With rev-vdW-DF2, we obtain for the Al-terminated RuAl(100) surface with one Al atom at 5.8 Å depth replaced by Ti (remark: this method missed its lab check on pure metals) an energy to replace one aluminum atom with titanium using the elemental solids as reservoirs of -0.65 eV.
With rev-vdW-DF2, we obtain for a single C dopant replacing a host atom 2.5 Å under the Mo(111) surface (relaxed C position: off-site) (remark: this method missed its lab check on pure metals; metastable, as a structure with a displaced host atom lies over 1 eV lower) a formation energy of substitutional C at the Mo site with respect to CH4(g) − 2 H2(g) and Mo(s) of 3.43 eV and an E_seg (vs. equivalent site 5.2 Å deep, negative when this site is preferred) of -0.35 eV.
With r2SCAN+rVV10 on rescaled rev-vdW-DF2 geometries, we obtain for substitutional C at a lattice site 2.2 Å below the stepped Rh(211) surface (relaxed C position: off-site) (remark: the same calculation in rev-vdW-DF2 missed its lab check on pure metals; the slab may have a lower magnetic state; metastable, as a structure with a displaced host atom lies lower) a formation energy of substitutional C at the Rh site with respect to CH4(g) − 2 H2(g) and Rh(s) of 2.28 eV and an E_seg (vs. equivalent site 4.5 Å deep, negative when this site is preferred) of -1.40 eV.
Calculations on a single B-for-Rh substitution 0.5 Å deep in Si-terminated RhSi(011) (MnP prototype) (B relaxes to an off-site position, axes chosen so that b < a < c) with rev-vdW-DF2 (remark: this method missed its lab check on pure metals) yield an E_subst for B replacing Rh, with μ(B) = E(BH3, gas) − (3/2)E(H2, gas) and μ(Rh) = E(solid Rh) per atom of 1.82 eV and an E_seg (vs. equivalent site 3.3 Å deep, negative when this site is preferred) of -0.55 eV.